* conversion of adsorbed CCHCHCHCH(C)O and adsorbed oxygen into adsorbed CCHCCHCH(C)O and adsorbed OH on Ru(10-15): harmonic transition-state theory on optB88-vdW//rev-vdW-DF2 (remark: the same calculation in rev-vdW-DF2 missed its lab check on barriers; a much lower path may exist) log10 of the forward rate constant in site⁻¹ s⁻¹ at 200 °C and unit coverages -7.3, log10 of the forward rate constant in site⁻¹ s⁻¹ at 300 °C and unit coverages -3.8, log10 of the forward rate constant in site⁻¹ s⁻¹ at 400 °C and unit coverages -1.3, log10 of the reverse reaction rate per site in s⁻¹ at unit coverages and 300 °C 3.0